Computed values

[our DFT code (r2SCAN)] GaP grown at 950 °C with anion share 0.5, incorporating 24% GaAs and 10^19.5 beryllium atoms per cm³: log10 of the hole concentration in cm⁻³ = 19.50, acceptor level measured from the valence-band edge = 0.0347 eV, log10 dopant solubility [cm^-3] = 20.37, thermodynamic supersaturation = -0.450 eV
[VASP (PBEsol with hybrid band edges)] GaAs:Be (N_Be = 10^19 cm⁻³, T_growth = 600 °C, anion share = 0.5): log10 of the hole concentration in cm⁻³ = 19.00, acceptor level measured from the valence-band edge = 0.0202 eV, thermodynamic supersaturation = -0.196 eV